First-principles data

PET-OMat-S (machine-learned potential) predicts that Al₃Ga₅N₅As₃ (space group Pm) has a bulk modulus B0 of 81 GPa. vdW-DF-C09 predicts that CaLi₂Ge (space group Fm3̄m) has a bulk modulus B0 of 42 GPa. PET-OMat-S (machine-learned potential) gives ZnAuAg₃ (space group C2/c) a bulk modulus B0 of 94 GPa. DFT (PBEsol) predicts that BiLu₂O₂ (space group I4/mmm) has a bulk modulus B0 of 79 GPa. DFT (r2SCAN) predicts that CuRbF₆ (space group R3̄) has a bulk modulus B0 of 19 GPa. SevenNet-0 (machine-learned potential) gives Bi₄CaSrBa₂Cu₄ (space group C2/m) a bulk modulus B0 of 38 GPa. SevenNet-l3i5 (machine-learned potential) predicts that TaZrSe2 (space group P63/mmc) has a bulk modulus B0 of 104 GPa. PET-OMat-S (machine-learned potential) gives Nb6Pd7 (space group R-3m) a bulk modulus B0 of 180 GPa.